When Cs8S2TeSe [No. 12] is calculated with B3PW91 (remark: doubtful: it includes the strain energy of another functional's geometry), the mixing enthalpy with respect to R-3m Cs4SSe and R-3m Cs4STe is 1.553 meV per atom.